We ran PET-OMAD-S (machine-learned potential) on CuNi2Sn4 (space group R-3m) (biaxial ε_∥ = +2%, (0001) plane) and found that its energy relative to the unstrained cell is 6.506 meV/atom and its mean in-plane stress, positive in tension is 2.776 GPa.
We ran rev-vdW-DF2 on Se8SnTa2Zr (space group P2/m) and found that its volume is 24.3 Å³ per atom.
When H7NSSi2 (space group Cc) (biaxial ε_∥ = +1.5%, (001) plane) is calculated with rVV10, the energy relative to the unstrained cell is 0.573 meV/atom and the mean in-plane stress, positive in tension is 0.465 GPa.
When CuAu-ordered CuInS2 (uniaxial [110] strain of +1%, laterally clamped) is calculated with HSE06 hybrid DFT, the computed band gap is 1.21 eV. When unstrained CuInS2 (chalcopyrite, I-42d) is measured, the band gap is 1.53 eV.